Simulation summary

An O atom (bonded to 1 In, 1 Ga and 1 Zn; 3.63 Å from the defect) at an O vacancy (charge 0; the missing O was bonded to 2 In and 2 Zn; nearest metals In at 1.4 Å, Zn at 1.8 Å, In at 2.4 Å, Zn at 2.8 Å and In at 3.8 Å) in InGaZnO₄ in the amorphous state was studied in r2SCAN (remark: not checked against measurements; a learned potential made the glass; with the core hole its sign may differ), where its ΔE_B(O 1s, initial state) with respect to the pristine-film O average equals -0.36 eV and its O 1s binding energy shift without final-state effects, relative to the same atom in the absence of the defect equals -0.12 eV.
An O atom (bonded to 3 In; 2.70 Å from the defect) at an O vacancy holding one H (charge +1; as H on metal; the missing O was bonded to 4 In; nearest metals In at 2.1 Å, In at 2.2 Å, In at 2.6 Å, In at 3.0 Å and In at 3.5 Å) in a-InZnO (In:Zn = 2:1) was studied in r2SCAN (remark: not checked against measurements; a learned potential made the glass; without the cell's charged background, about 0.2 eV higher per unit of positive charge; with the core hole its sign may differ), where its ΔE_B(O 1s, initial state) with respect to the pristine-film O average equals -0.04 eV and its O 1s binding energy shift without final-state effects, relative to the same atom in the absence of the defect equals 0.15 eV.
An O atom (bonded to 1 In, 1 Ga and 2 Zn; 3.72 Å from the defect) at interstitial H (charge -1; as a hydroxyl; nearest metals Ga at 2.5 Å, In at 2.8 Å, Zn at 2.8 Å, Zn at 3.2 Å and Ga at 3.3 Å) in a-In–Ga–Zn–O with cation ratio In:Ga:Zn = 3:1:2 was studied in r2SCAN (remark: not checked against measurements; a learned potential made the glass; it may ionize in a larger cell; metals trap two of the electrons, and in HSE06 such forms are almost never as stable as charge +1; without the cell's charged background, about 0.2 eV higher per unit of positive charge; with the core hole its sign may differ), where its ΔE_B(O 1s, initial state) with respect to the pristine-film O average equals 0.02 eV and its O 1s binding energy shift without final-state effects, relative to the same atom in the absence of the defect equals 0.09 eV.
An O atom (bonded to 2 Ga and 1 Zn; 3.47 Å from the defect) at an O vacancy holding one H (charge -1; as H on metal; the missing O was bonded to 3 Ga; nearest metals Ga at 1.8 Å, Ga at 2.2 Å, Ga at 2.4 Å, Ga at 2.8 Å and Zn at 3.2 Å) in a-In–Ga–Zn–O with cation ratio In:Ga:Zn = 1:4:1 was studied in r2SCAN (remark: not checked against measurements; a learned potential made the glass; it may ionize in a larger cell; metals trap two of the electrons, and in HSE06 such forms are almost never as stable as charge +1; without the cell's charged background, about 0.2 eV higher per unit of positive charge; with the core hole its sign may differ), where its ΔE_B(O 1s, initial state) with respect to the pristine-film O average equals -0.42 eV and its O 1s binding energy shift without final-state effects, relative to the same atom in the absence of the defect equals -0.05 eV.
An O atom (bonded to 1 In, 2 Ga and 1 Zn; 3.78 Å from the defect) at an O vacancy (charge 0; the missing O was bonded to 2 In and 1 Zn; nearest metals In at 1.7 Å, Zn at 1.8 Å, In at 1.9 Å, In at 3.3 Å and Zn at 3.3 Å) in amorphous In-Ga-Zn oxide (In:Ga:Zn = 3:1:1) was studied in r2SCAN (remark: not checked against measurements; a learned potential made the glass; it may ionize in a larger cell; includes a lasting rearrangement of the glass; with the core hole its sign may differ), where its ΔE_B(O 1s, initial state) with respect to the pristine-film O average equals 0.01 eV and its O 1s binding energy shift without final-state effects, relative to the same atom in the absence of the defect equals -0.14 eV.
An O atom (bonded to 3 In; 2.89 Å from the defect) at an O vacancy holding one H (charge +1; as H on metal; the missing O was bonded to 3 In and 1 Zn; nearest metals Zn at 1.9 Å, In at 2.2 Å, In at 2.3 Å, In at 2.7 Å and Zn at 3.6 Å) in a-In–Ga–Zn–O with cation ratio In:Ga:Zn = 1:1:2 was studied in r2SCAN (remark: not checked against measurements; a learned potential made the glass; includes a lasting rearrangement of the glass; without the cell's charged background, about 0.2 eV higher per unit of positive charge; with the core hole its sign may differ), where its ΔE_B(O 1s, initial state) with respect to the pristine-film O average equals -0.20 eV and its O 1s binding energy shift without final-state effects, relative to the same atom in the absence of the defect equals 0.07 eV.